Simulation summary

When the (100) surface plane of Cd2SnO4 (C2/m, monoclinic) (10.0 Å thick layer) is calculated with HSE06, the VBM depth below vacuum is 6.73 eV.

We ran GGA-PBEsol on the (11-20) surface plane of CaCuSb (P6_3/mmc, hexagonal) (4.4 Å thick layer) and found that its VBM depth below vacuum is 4.12 eV.

When the (11-20) surface of KBiSSe (R3m) (10.4 Å film) is calculated with HSE06, the VBM depth below vacuum is 4.88 eV.

We ran LDA on a 2D form of InGaSe2 (Pmma, orthorhombic) (2 ML) and found that its VBM depth below vacuum is 5.78 eV.

When the (11-20) surface plane of SnGe4S3Te2 (R3m, rhombohedral) (6.0 Å thick layer) is calculated with r²SCAN, the VBM depth below vacuum is 4.76 eV.

When the (010) surface plane of RbBeCl3 (Cmc2_1, orthorhombic) (20.6 Å thick layer) is calculated with HSE06, the VBM depth below vacuum is 7.65 eV.

When a 2D form of GeAs2 is calculated with HISS, the VBM depth below vacuum is 5.88 eV.

When the (100) surface plane of K2CaSn2S4 (C2/m, monoclinic) (13.0 Å thick layer) is calculated with TM, the VBM depth below vacuum is 4.11 eV.